Simulation summary

| Crystal | Symmetry | Theory | VRH shear modulus G [GPa] | E_VRH [GPa] | C11 [GPa] | C12 [GPa] | C13 [GPa] |
|---|---|---|---|---|---|---|---|
| ordered ZnSe0.5Te0.5 | R3m | PBEsol | 25.80 | 67.17 | 96.34 | 38.58 | 33.36 |